{"formula": "single Si_Ti antisite 5.1 Å beneath the mixed Si/Ti-terminated (210) surface of TiSi", "case": "b shortest, a longest axis (b < c < a)", "xc": "rev-vdW-DF2", "remark": "this method missed its lab check on pure metals", "substitutional formation energy E_form (Si supplied by solid silicon, Ti removed to solid titanium) [eV]": 3.88}
{"formula": "substitutional Pd on the Si site 0.5 Å below the Si/Ti-terminated C54-TiSi2(131) surface", "case": "axis convention a < b < c", "xc": "r2SCAN+rVV10 on rescaled rev-vdW-DF2 geometries", "remark": "the same calculation in rev-vdW-DF2 missed its lab check on pure metals", "substitutional formation energy E_form (Pd supplied by solid palladium, Si removed to solid silicon) [eV]": -0.08, "segregation energy ΔE_seg referenced to a like site 4.6 Å beneath the surface (negative values favour this site) [eV]": -1.34}